DFT results

[RPBE ΔSCF on r2SCAN+rVV10 geometries] bare W(110), surface W atom (bonded to 10 W, and to Cl of the adsorbate; level with the adsorbate-free surface's top heavy atom; one of 6 alike) beside the adsorbed product of the step TiCl2* → TiCl* + Cl* (earlier: TiCl4 dissociates at its bond to Cl, then the fragment gives Cl to the face), coverage 0.88 per nm² (remark: its lab check passed, but had no case like this; the product may have lower forms): W 4f7/2 core-level binding energy relative to EF (calibrated against one experimental peak) = 31.26 eV, W 4f7/2 chemical shift referenced to the substrate's own W 4f7/2 line = -0.13 eV
[PBEsol ΔSCF on r2SCAN geometries] orthorhombic-phase Hf0.5Zr0.5O2 layer contacted on both sides by tungsten (001), W atom (bonded to 1 O at 2.09 Å, 6 W at 2.50 to 3.14 Å and 1 La at 3.41 Å; bonded to the added La; in the electrode's outer plane that the polarization points towards) at La on Hf's site (2.4 Å into the orthorhombic Hf0.5Zr0.5O2 from the electrode's outer plane that the polarization points towards) in a stack (remark: atoms' shifts narrowly missed their lab check; one small model of the interface): Fermi-level-referenced W 4f7/2 binding energy (calibrated with one measured line) = 31.09 eV, W 4f BE shift vs. the mean BE inside the defect-free electrode = 0.05 eV, tungsten 4f chemical shift excluding final-state screening, referred to the average photoemission line inside the electrode when the defect is not present = 0.24 eV, screening term of ΔBE(W 4f) vs. avg. BE inside the electrode without the defect = -0.19 eV
[PBEsol ΔSCF on r2SCAN+rVV10 geometries] TiSi2(001) (Strukturbericht C54, clean surface), W atom (bonded to 5 Cl, and to 2 Si and 2 Ti of the surface) of intact adsorbed WCl5, at a coverage of 0.64/nm² (remark: its lab check passed, but had no case like this; the thin slab distorts; the surface is metastable, as it has a lower form; its calibration, in a metal, may not carry over; at best metastable, as a reacted form is lower; about the mean of a spin-split line; less sure for a transition metal in a compound): W 4f7/2 core-level binding energy relative to EF (calibrated against one experimental peak) = 31.70 eV
[r2SCAN ΔSCF on r2SCAN+rVV10 geometries] bare (111)-oriented aluminum surface, W atom (in F4W; bonded to 4 F, and to Al of the surface) of the adsorbed product of the step WF5* → WF4* + F* (earlier: WF6 dissociates at its bond to F), at a coverage of 0.91/nm² (remark: its lab check passed, but had no case like this; not fully relaxed in its magnetic state; may be in another magnetic state; its calibration, in a metal, may not carry over; the product may have lower forms; less sure for a transition metal in a compound): W 4f7/2 core-level binding energy relative to EF (calibrated against one experimental peak) = 31.90 eV
[LAK ΔSCF on r2SCAN geometries] amorphous HfO2 between W(110) electrodes with 6.2 more O per nm², W atom (bonded to 2 O at 2.20 to 2.35 Å, 9 W at 2.66 to 3.27 Å and 1 Al at 2.70 Å; bonded to the added Al; in the electrode's outer plane) at Al on W's site (in the electrode's outer plane) in a stack (remark: atoms' shifts narrowly missed their lab check; one small model of the interface; the stack has a lower, rebuilt form): Fermi-level-referenced W 4f7/2 binding energy (calibrated with one measured line) = 31.05 eV, W 4f BE shift vs. the mean BE inside the defect-free electrode = -0.11 eV
[PBEsol ΔSCF on r2SCAN+rVV10 geometries] bare (100) face of TiN, W atom (in Cl4W; bonded to 4 Cl, and to N of the surface) of the adsorbed product of the step WCl5 → WCl4* + Cl*, at a coverage of 0.86/nm² (remark: its lab check passed, but had no case like this; may be in another magnetic state; its calibration, in a metal, may not carry over; the product may have lower forms; less sure for a transition metal in a compound): W 4f7/2 core-level binding energy relative to EF (calibrated against one experimental peak) = 31.91 eV
[PBEsol ΔSCF on r2SCAN+rVV10 geometries] bare (0001)-oriented cobalt surface, W atom (bonded to 6 F, and to Co of the surface) of intact adsorbed WF6, at a coverage of 1.19/nm² (remark: its lab check passed, but had no case like this; partly dissociated, with a bond stretched by over 18%; its calibration, in a metal, may not carry over; about the mean of a spin-split line; less sure for a transition metal in a compound): W 4f7/2 core-level binding energy relative to EF (calibrated against one experimental peak) = 33.90 eV